Calculated properties

We ran rev-vdW-DF2 on Cu(P(CH3)3)(acac) adsorbed on Al-terminated θ-CuAl2(001) precovered with 10.9 Al per nm² (1.83 nm² cell, acac: acetylacetonate) (remark: the surface itself rearranges; an adsorbed state may be short-lived; it may split as it lands) and found that its nearest surface Al distance from adsorbate Cu is 2.46 Å, its nearest surface Al distance from adsorbate O is 1.80 Å, its nearest surface Al distance from adsorbate C is 2.08 Å, its longest C-C bond length in the adsorbate is 1.53 Å, its d_Cu–O of the adsorbed species is 2.19 Å and its d_max(C-O) within the adsorbate is 1.47 Å.